Simulation summary

Crystal, Symmetry, Case, Method, Result
AlSb, "F-43m, #216", "aluminum recoil atom, PKA bonded to 4 Sb, 144-atom supercell, T = 0 K, recoil about 3° off [100] and 53° from the direction to a bonded neighbor, impact parameter 2.0 Å with the Sb atom 4.7 Å ahead, single trajectory at a PKA energy of 14.3 eV", r2SCAN molecular dynamics, "number of aluminum vacancies remaining 1; number of antimony vacancies remaining 0.00; number of displaced atoms remaining (interstitial, off-site or antisite) 1; N_repl (same-species replacements) 1; distance between the initial and final positions of the primary knock-on atom (PKA) 6.1 Å"
AlAs, F-43m, "recoiling As atom, bonded to 4 Al, 144-atom cell at 0 K, kicked about 3° off [110], 33° from pointing at a bonded neighbour, on a line that passes 0.2 Å from the As atom 4.0 Å ahead, one trajectory after a recoil of 32.6 eV", r2SCAN molecular dynamics, "number of aluminum vacancies remaining 1; number of arsenic vacancies remaining 0.00; number of displaced atoms remaining (interstitial, off-site or antisite) 1; N_repl (same-species replacements) 1; distance between the initial and final positions of the primary knock-on atom (PKA) 0.2 Å"